Task: estimate the ωB97M-V//ωB97X-D3(BJ) result for gaseous PCl2(NHtBu) (name: (tert-butylamino)dichlorophosphine).
Answer: proportion of P 3p character in the extra electron's orbital at the fragmented anion geometry 68 %, proportion of Cl 3p character in the extra electron's orbital at the fragmented anion geometry 15 %, proportion of N 2p character in the extra electron's orbital at the fragmented anion geometry 11 % and r.m.s. radius of the captured electron's orbital in the anion after dissociation 2.0 Å